First-principles data

## orthorhombic HfZrSe4 in Cmmm, orthorhombic
GGA-PBE results
ΔEf: -1.23 eV per atom